DFT results

C2H6Se6 in P21/c, No. 14, -0.5% [010] uniaxial strain | PBEsol+D3(BJ) | calculated band gap 0.65 eV
C16H4F6P2O2 in P-1 | DFT (LDA) | calculated band gap 1.52 eV
AuHf4GeC2 in P-6m2, No. 187 | DFT-PBEsol | calculated band gap 0.00 eV
La2GeCl2 in R-3m | rev-vdW-DF2 | calculated band gap 0.36 eV
molybdenum(V) fluoride in C2/m, No. 12 | HSEsol | calculated band gap 1.92 eV
Mg8SeTe7 in Fmm2, No. 42 | r2SCAN+D3(BJ) | calculated band gap 2.93 eV
lutetium indium bismuth telluride LuIn2BiTe4 in P2/m, No. 10, in the unit cell of LaIn2BiTe4 | DFT-HSE06 | calculated band gap 0.19 eV
wurtzite-stannite CZGS in Pmn21, No. 31 | CAM-B3LYP | calculated band gap 4.74 eV; vs experiment: band gap 2.1 eV (orthorhombic)
ScMnIr4 in F-43m | PBEsol+DMFT (remark: not the ground state) | calculated band gap 0.00 eV
ReTiS3Se in R3m, No. 160 | BEEF-vdW | calculated band gap 0.00 eV
C2N4O4S3 in C2/c | DD-r2SCANH | calculated band gap 4.10 eV
Ga2Sc3N5 in C2/m | r2SCAN0 | calculated band gap 3.27 eV